PBE0 predicts that Al2AgLiSe3Te (space group P1) has a calculated minimum direct band gap of 3.587 eV.

revPBE0 predicts that K2LiAs (potassium lithium arsenide) (space group R3m) has a calculated minimum direct band gap of 1.518 eV.